Computed values

## amorphous Si40C44H60 (SiC:H, [H] = 42 at.%), reaction Si-H + CH3OH → Si-OCH3 + H2 of one molecule with one Si-H bond, at one 1.5 Å bond picked for a low transition state and for a low product, with the attacked Si bonded to 1 H and 3 C, and the leaving H to 1 Si, with the molecule beside it, before it reacts
r2SCAN+rVV10 results
remark: the glass is a bond-switching model
distance between the attacked Si and the leaving H: 1.50 Å
distance between the attacked Si and the O of the molecule: 3.78 Å
distance between the O of the molecule and the transferred H: 0.97 Å
internuclear distance r between the leaving and transferred H atoms: 2.20 Å

## reaction Ti(N(CH3)2)3(Cp)* → Ti(CH3NCH2)(N(CH3)2)2(Cp)* + H* on Si-terminated C49-TiSi2(021) (axes a < c < b)
harmonic transition-state theory on RPBE//rev-vdW-DF2 results
log10 of the site-normalized backward rate constant in s⁻¹ at unit coverages, 300 °C: 13.1
log10 γ at 300 °C, γ = reaction probability per gas-surface collision: -13.5

## reaction Ru(C6H6)(tmm)* → Ru(tmm)* + C6H6* on Ru(0001) precovered with 7.5 CO per nm², 1.59 nm² cell, tmm: trimethylenemethane
r2SCAN+rVV10//rev-vdW-DF2 results
remark: the same calculation in rev-vdW-DF2 missed its lab check on clean surfaces' barriers; DFT didn't follow the whole path
activation energy from the adsorbed reactant: 1.08 eV

## MoP in P-6m2, Au migration by the vacancy mechanism, on P's site, paired with a vacancy of P, rich limits set by the pure elements or spontaneous vacancies, ignoring other compounds
RPBE on r2SCAN geometries results
remark: the same calculation in r2SCAN missed its lab check; diffusion in real samples may be far faster
Mo-rich activation energy for diffusion via equilibrium vacancies: 3.11 eV
P-rich activation energy for diffusion via equilibrium vacancies: 4.36 eV